α-cristobalite SiO2(101) with 4.9 single silanols per nm², reaction O-Sb(OEt)2* + Se(SiMe3)2 → O-Sb(OEt)(Se(SiMe3))* + SiMe3(OEt) (ligand swap with a co-reactant; following O-H* + Sb(OEt)3 → O-Sb(OEt)2* + EtOH; the grafted Sb is bonded to one O of the surface), 1.63 nm² cell | HSE06-D3(BJ)//r2SCAN+rVV10 (remark: not checked against measurements) | adsorption energy before reaction, E(adsorbed) − E(separated) -0.97 eV | overall reaction energy, from separated reactants to separated products -0.82 eV | reaction energy excluding product desorption (separated reactants to adsorbed products) -0.61 eV
LaF₃(0001), ligand transfer F* + Al(C2H5)3 → C2H5* + AlF(C2H5)2, which hands C2H5 to a top La atom (originally bonded to 9 F), cell area 1.33 nm² | RPBE//r2SCAN+rVV10 (remark: not checked against measurements) | E_ads of the reactant prior to reaction (more negative = stronger binding) 0.01 eV | net reaction energy including product desorption, relative to the separated reactants 1.20 eV | E(adsorbed products) − E(separated reactants) 1.11 eV | desorption energy of the gaseous reaction product 0.08 eV
fluorinated (110) surface of rutile SnO₂ bearing 9.3 F atoms per nm², ligand transfer F* + SiHCl(CH3)2 → Cl* + SiHF(CH3)2, which hands Cl to a top Sn atom (originally bonded to 5 O and 1 F), cell area 1.29 nm² | rev-vdW-DF2//r2SCAN+rVV10 (remark: not checked against measurements; sensitive to the slab's thickness) | E_ads of the reactant prior to reaction (more negative = stronger binding) -0.45 eV | net reaction energy including product desorption, relative to the separated reactants -0.61 eV | E(adsorbed products) − E(separated reactants) -1.02 eV | desorption energy of the gaseous reaction product 0.40 eV
hydroxylated wurtzite ZnO(0001) with 5.6 bridging OH/nm², reaction O-H* + Ta(NMe2)5 → O-Ta(NMe2)4* + HNMe2 (first ligand exchange), surface supercell of 1.08 nm² | r2SCAN+rVV10 (remark: not checked against measurements; the polar slab has an unscreened field) | adsorption energy before reaction, E(adsorbed) − E(separated) -1.62 eV | overall reaction energy, from separated reactants to separated products -0.37 eV | ΔE_rxn from the separated reactants to the separated products, at the most favourable site found -2.59 eV | reaction energy excluding product desorption (separated reactants to adsorbed products) -1.43 eV | energy cost of desorbing the gaseous product from the surface 1.06 eV
H-covered InN(000-1), reaction GaH(g) + H* → GaH2* (insertion in a surface bond) at a surface N atom, H on three top atoms in four, 1.30 nm² cell | r2SCAN+rVV10 (remark: not checked against measurements) | adsorption energy before reaction, E(adsorbed) − E(separated) -1.72 eV | reaction energy relative to the separated reactants -1.68 eV
Si₃N₄ (amorphous, surface NH₂: 4.3 nm⁻², surface NH: 4.3 nm⁻²), etch step (*N)3Si(NH2) + HCl(g) → (*N)3SiCl + NH3(g) (HCl replacing NH2), four-coordinate Si site, Si-N = 1.73/1.73/1.79/1.79 Å in the initial state, 1.73 Å bond dissociates, 1.16 nm² periodic cell | r2SCAN+rVV10 (remark: not checked against measurements; a proton is already shared or passed in the adsorbed state; one patch of a glass that a learned potential made; one site of one small amorphous model; the surface is metastable, as it has a lower form) | E_ads = E(surface + reactant) − E(surface) − E(reactant) -1.37 eV
bare (101̄0) surface of AlN, etch step *Al + *NH2 + HBr(g) → *Al-Br + NH3(g) (HBr turning NH2 into NH3; once the site has reacted with 2 HBr), in-plane cell area of 0.93 nm² | HSE06-D3(BJ)//r2SCAN+rVV10 (remark: not checked against measurements) | E_ads = E(surface + reactant) − E(surface) − E(reactant) -0.99 eV | energy of the separated products relative to the separated reactants 0.69 eV
H-terminated Ge(110) (one H per surface Ge atom), etch step (*Ge)(*GeH)2Ge(NH2) + HCl(g) → (*Ge)(*GeH)GeCl(NH2) + *GeH2 (HCl breaking the Ge-Ge chain bond), in-plane cell area of 1.36 nm² | HSE06-D3(BJ)//r2SCAN+rVV10 (remark: not checked against measurements; a proton is already shared or passed in the adsorbed state) | E_ads = E(surface + reactant) − E(surface) − E(reactant) -0.67 eV
diamond(001)-2x1, H-covered except at the site, reaction H(g) + F* → HF(g) (abstraction by a radical) at a surface C atom, H adsorbed on a neighbouring C atom, 1.01 nm² slab cell | rev-vdW-DF2//r2SCAN+rVV10 (remark: not checked against measurements) | adsorption energy before reaction, E(adsorbed) − E(separated) -0.07 eV | overall reaction energy, from separated reactants to separated products -0.75 eV | reaction energy excluding product desorption (separated reactants to adsorbed products) -1.25 eV | energy cost of desorbing the gaseous product from the surface 0.50 eV
Si0.5Ge0.5(100)-(2×1), with one H on each dimer atom, etch step (*GeH)(*Si)2Si(OH) + H2O(g) → (*Si)2Si(OH)2 + *GeH2 (H2O breaking the Si-Ge dimer bond), at the Si that starts bonded to O at 1.66, Si at 2.35, Si at 2.36 and Ge at 2.47 Å, whose 2.47 Å bond breaks, 1.22 nm² cell | rev-vdW-DF2//r2SCAN+rVV10 (remark: not checked against measurements; one random arrangement of the alloy) | E_ads = E(surface + reactant) − E(surface) − E(reactant) -0.47 eV
Mo(110)-(2×1)-O surface (0.5 ML, threefold hollow sites), reaction Si2Cl6 → SiCl3* + SiCl3* (dissociative adsorption; SiCl3 = trichlorosilyl), surface supercell of 1.12 nm² | RPBE//r2SCAN+rVV10 (remark: not checked against measurements) | adsorption energy before reaction, E(adsorbed) − E(separated) 0.56 eV | energy change from the separated reactants to the product, at the best site located -0.15 eV
2×2-reconstructed GaN(0001) surface with N adatoms and H coverage, reaction SiH2Cl2(g) + H* → SiH2Cl* + HCl(g) (exchange with a surface group; the molecule's Cl atom bonds to the surface group's H atom, and the rest of the molecule stays on the surface) at a surface N adatom, surface supercell of 1.05 nm² | r2SCAN+rVV10 (remark: not checked against measurements) | adsorption energy before reaction, E(adsorbed) − E(separated) -0.37 eV | overall reaction energy, from separated reactants to separated products -0.11 eV | reaction energy excluding product desorption (separated reactants to adsorbed products) -0.55 eV | energy cost of desorbing the gaseous product from the surface 0.44 eV
GaF₃(011̄2) (6-fold coordinated site), ligand transfer F* + TiCl4 → Cl* + TiFCl3, which hands Cl to a top Ga atom (originally bonded to 6 F), cell area 2.01 nm² | RPBE//r2SCAN+rVV10 (remark: not checked against measurements) | E_ads of the reactant prior to reaction (more negative = stronger binding) 0.22 eV | net reaction energy including product desorption, relative to the separated reactants -0.08 eV | E(adsorbed products) − E(separated reactants) 0.32 eV | desorption energy of the gaseous reaction product -0.39 eV | reaction energy from the separated reactants to the separated products, in the surface's lowest form found -0.37 eV
bare Cu(111), reaction N2H4 → NH2* + NH2* (dissociative adsorption), 0.88 nm² cell | r2SCAN+rVV10 (remark: not checked against measurements) | adsorption energy before reaction, E(adsorbed) − E(separated) -0.98 eV | reaction energy relative to the separated reactants -2.11 eV
clean InAs(110), reaction As(CH3)3(g) → As(CH3)2* + CH3* (dissociative adsorption; As(CH3)2 goes to the As atom and CH3 to the In atom) at two bonded surface atoms (bare In and bare As), 1.57 nm² cell | HSE06-D3(BJ)//r2SCAN+rVV10 (remark: not checked against measurements) | adsorption energy before reaction, E(adsorbed) − E(separated) -1.30 eV | reaction energy relative to the separated reactants -1.09 eV
HfF₄(100), ligand transfer F* + HBr → Br* + HF, which hands Br to a top Hf atom (originally bonded to 6 F), cell area 1.52 nm² | RPBE//r2SCAN+rVV10 (remark: not checked against measurements) | E_ads of the reactant prior to reaction (more negative = stronger binding) 0.21 eV | net reaction energy including product desorption, relative to the separated reactants 0.41 eV | E(adsorbed products) − E(separated reactants) 0.45 eV | desorption energy of the gaseous reaction product -0.04 eV